Computed values

* SrOs2O6 (P-31m), +0.5% biaxial strain in the (0001) plane: GGA-PBEsol E_strain 0.595 meV atom⁻¹, ⟨σ_∥⟩ (tension positive) 1.377 GPa